First-principles data

One Ar atom in amorphous SiOCN with 11% H (modelled as Si40O40N18C10H14) was studied in transition-state theory on r2SCAN+rVV10 (remark: not checked against measurements; the glass is a bond-switching model; uncertain by an order of magnitude or more; a real film may be far more permeable), where its base-10 logarithm of the dilute-gas permeability P in mol/(m s Pa) at 200 °C, median across 5 cells equals -25.5 and its base-10 logarithm of the dilute-gas permeability P in mol/(m s Pa) at 400 °C, median across 5 cells equals -22.1.
InP (space group #216) (in uniaxial strain normal to (111), lateral lattice held) was studied in r²SCAN (remark: not checked against measurements), where its theoretical strength in uniaxial strain, taken at the first true-stress peak equals 12.0 GPa, its engineering strain at the peak of the tensile stress–strain curve equals 15 % and its ideal-strength-to-longitudinal-modulus ratio (σ_ideal/M) equals 0.093.